{"compound": "GeS2 in the amorphous state", "system": "reaction Ge-S + H2 → Ge-H + H-S of one molecule with one Ge-S bond, at one 2.22 Å bond picked as typical, with the attacked Ge bonded to 4 S, and the leaving S to 2 Ge at an angle of 106° to the bond", "method": "transition-state theory on r2SCAN+rVV10", "remark": "not checked against measurements; a learned potential made the glass; no tunnelling or back reaction", "log₁₀ A (pre-exponential factor A in s⁻¹, with zero-point correction, 25 °C)": 11.2, "base-10 logarithm of the unimolecular rate constant in s⁻¹ for reaction of the pre-reactive complex at 400 °C": -4.8, "log10 per-bond rate (s⁻¹, equilibrated with 1 bar of gas, 400 °C)": -8.1, "log₁₀ A (pre-exponential factor A in s⁻¹, with zero-point correction, 400 °C)": 10.7, "base-10 logarithm of the unimolecular rate constant in s⁻¹ for reaction of the pre-reactive complex at 900 °C": 1.6, "log10 per-bond rate (s⁻¹, equilibrated with 1 bar of gas, 900 °C)": -1.6}
{"compound": "Zn2SiO4 in the amorphous state", "system": "reaction Zn-O + H2 → Zn-H + H-O of one molecule with one Zn-O bond, at one 1.87 Å bond picked as typical, with the attacked Zn bonded to 4 O, and the leaving O to 1 Si and 2 Zn at angles of 111° and 127° to the bond", "method": "transition-state theory on r2SCAN+rVV10", "remark": "not checked against measurements; a learned potential made the glass; reducing the cations instead may be far more favourable; no tunnelling or back reaction", "log₁₀ A (pre-exponential factor A in s⁻¹, with zero-point correction, 25 °C)": 12.5, "log₁₀ A (pre-exponential factor A in s⁻¹, with zero-point correction, 400 °C)": 12.2, "log₁₀ A (pre-exponential factor A in s⁻¹, with zero-point correction, 900 °C)": 12.0}